DFT results

[rev-vdW-DF2] H-terminated Si(110) (apart from the reaction site), band of the antisymmetric N-H stretch of NH2 bonded to Si (one mode per cell) at the reacting site after the step NH3(g) → NH2* + H* (at two bonded surface atoms (bare Si and bare Si)), cell covering 1.3 square nanometres (remark: not checked against measurements; the product may have lower forms): infrared intensity per cell for polarization perpendicular to the surface = 0.0 km/mol